Calculated properties

rev-vdW-DF2 predicts that the inward-diffusion transition state of H at the stepped Rh(211) surface (hydrogen coverage 1.4 nm⁻², connecting the most favorable sites at most 2.15 Å and 2.15–4.3 Å beneath the surface) has a perpendicular height of hydrogen measured from the outermost atoms of the clean surface of -4.74 Å, a distance between H and the closest Rh atom of 1.67 Å and a Bader charge on H of -0.11 e.

rev-vdW-DF2 predicts that subsurface interstitial H under the Al-terminated γ-TiAl(110) surface (indices of the four-atom cell, 1.5 H atoms/nm², most stable site 2.15 to 5 Å deep) has a perpendicular height of hydrogen measured from the outermost atoms of the clean surface of -5.54 Å, a distance between H and the closest Ti atom of 1.98 Å, a distance between H and the closest Al atom of 2.08 Å and a Bader charge on H of -0.91 e.

rev-vdW-DF2 gives subsurface interstitial H under the Cu(100) surface (the most weakly bound atom of an adsorbed layer of 10.2 H atoms/nm² (6 per cell), with the others left on the surface, most stable site up to 2.15 Å deep) (remark: a host atom moved far off its site; metastable, as a structure with another adatom moved lies lower) a perpendicular height of hydrogen measured from the outermost atoms of the clean surface of -0.26 Å, a distance between H and the closest Cu atom of 1.72 Å, a shortest distance from this hydrogen atom to another hydrogen atom of the layer of 2.89 Å and a Bader charge on H of -0.27 e.